Q: What does LAK on r²SCAN geometries give for an O atom (bonded to 2 In and 2 Zn at 2.02 to 2.36 Å) in amorphous multicomponent oxide with In, Ga and Zn cations in a mole ratio of 5:1:6 (non-defective cell, melt-quench realization 4) (remark: such values missed their lab check; a learned potential made the glass; the sign means little, as η is near 1)?
A: The oxygen-17 quadrupolar coupling C_Q is -2.35 MHz.

Task: estimate the ωB97M-V//ωB97X-D3(BJ) result for the gas-phase DEA reaction ScBr3 + e⁻ → ScBr2 + Br⁻ (remark: not checked against measurements; unsure, as CCSD(T) disagrees).
Answer: thermochemical threshold Eth(0 K) 1.01 eV

Task: estimate the CCSD(T)//PBE0-D3(BJ) result for the gas-phase reaction TeH(OEt) → Te + EtOH (remark: not checked against measurements; spin-orbit coupling is treated only roughly).
Answer: ΔH(298 K) of reaction 42.2 kJ mol⁻¹

Task: estimate the LC-ωPBE-D3(BJ)/SMD//B3LYP-D4 result for the aqueous oxidation of the Ge-H bond of GeH(GeH3)2-H (a cluster model of germanium) by H2O2 with NH3 (3 further explicit waters, etchant at 1 mol/L, its parts already together, one-step oxidation) (remark: this method missed its lab check; the change with temperature is unreliable; B3LYP-D4 and ωB97M-V disagree, so the saddle may be misplaced; ωB97M-V's barriers for Ge and SiGe are far above those from measured etch rates).
Answer: log₁₀(k_TST/s⁻¹) per bond (80 °C, [preassociated etchant] = 1 M) -14.5